Calculated properties

TaWMoRh (P4mm) by PET-OMat-S (machine-learned potential) -> volume 16 Å³/atom